DFT (PBEsol) predicts that Tl₂KRbBr₂Cl₂ (No. 10) has a Hill-averaged shear modulus GH of 7.78 GPa, a polycrystalline Young's modulus (Hill) of 20.48 GPa, a maximum phonon frequency at Γ (simulation cell) of 128.7 cm^-1, an enthalpy of mixing ΔH_mix from the P2/m end members RbKTl₂Cl₄ and RbKTl₂Br₄ of 10.45 meV/atom, a Hill-averaged Poisson ratio of 0.316 and a vL (polycrystal) of 2.515 km/s.

DFT (PBEsol) predicts that SbNO (No. 24) has a Hill-averaged shear modulus GH of 9.76 GPa, a polycrystalline Young's modulus (Hill) of 25.33 GPa, a Hill-averaged Poisson ratio of 0.297, a vL (polycrystal) of 2.829 km/s and a transverse wave speed cT in a polycrystalline solid of 1.521 km/s.

PET-OMat-S (machine-learned potential) predicts that Al5P4As (I-4) has a Hill-averaged shear modulus GH of 45.46 GPa, a polycrystalline Young's modulus (Hill) of 114.6 GPa, an elastic modulus C11 of 131.2 GPa, an elastic modulus C12 of 49.06 GPa, an elastic modulus C13 of 58.63 GPa and an elastic modulus C33 of 121.4 GPa.

DFT (PBEsol) gives BiLi₂Na (No. 160) a Hill-averaged shear modulus GH of 12.21 GPa, a polycrystalline Young's modulus (Hill) of 29.26 GPa, an elastic modulus C11 of 58.45 GPa, an elastic modulus C12 of 10.79 GPa, an elastic modulus C13 of 3.22 GPa and an elastic modulus C33 of 18.37 GPa.

Stillinger-Weber (force field) gives Cd₄S₂SeTe (No. 115) a Hill-averaged shear modulus GH of 30.52 GPa, a polycrystalline Young's modulus (Hill) of 76.85 GPa, an elastic modulus C11 of 91.83 GPa, an elastic modulus C12 of 27.67 GPa, an elastic modulus C13 of 37.74 GPa and an elastic modulus C33 of 88.56 GPa.

PET-MAD-S 1.6 (machine-learned potential) gives W8AlGa3 (Immm) a Hill-averaged shear modulus GH of 106.7 GPa, a polycrystalline Young's modulus (Hill) of 275.3 GPa, a maximum phonon frequency at Γ (simulation cell) of 326.4 cm^-1, an enthalpy of mixing ΔH_mix from the I4/mmm end members W₂Al and W₂Ga of -2.218 meV/atom, a Hill-averaged Poisson ratio of 0.290 and a vL (polycrystal) of 4.857 km/s.

PET-OMat-S (machine-learned potential) predicts that AlIrFeTa (No. 216) has a Hill-averaged shear modulus GH of 47.57 GPa, a polycrystalline Young's modulus (Hill) of 133.7 GPa, an elastic modulus C11 of 250.9 GPa, an elastic modulus C12 of 225.0 GPa, an elastic modulus C44 of 104.5 GPa and a Hill-averaged Poisson ratio of 0.405.

PET-OMAD-S (machine-learned potential) predicts that Zn₂CdMgTeSe₃ (No. 8) has a Hill-averaged shear modulus GH of 19.21 GPa, a polycrystalline Young's modulus (Hill) of 51.20 GPa, a maximum phonon frequency at Γ (simulation cell) of 290.5 cm^-1, an enthalpy of mixing ΔH_mix from the I4̄2m end members MgCdZn₂Te₄ and MgCdZn₂Se₄ of 10.17 meV/atom, a Hill-averaged Poisson ratio of 0.333 and a vL (polycrystal) of 3.903 km/s.